Computed values

GaN(10-10), with one OH on each top Ga and one H on each top N, after adsorbing 1.0 HF per nm², 0.99 nm² cell | r²SCAN+rVV10 (remark: a rebuilt layer, which a real surface needn't reach; from a provisional projection) | average ICOHP of the F-Ga bonds for added F coordinated to 1 Ga -6.87 eV | mean fluorine–gallium bond order (ICOBI) for added fluorine bound to 1 Ga 0.62